Simulation summary

formula	space group	theory	energy of mixing from Sr4AsSbBr2 and Ba4AsSbBr2 in the P2/m structure [meV/atom]
Ba2Sr2AsSbBr2	#10	B1WC	17.03